Computed values

## Pt5CdP in P4/mmm
HSE06 results
DOS near EF (about ±0.2 eV): 0.317 states/eV per atom

## orthorhombic GaAlNSb in Pmn2₁, orthorhombic
vdW-DF3-opt2 results
DOS near EF (about ±0.2 eV): 0.287 states/eV per atom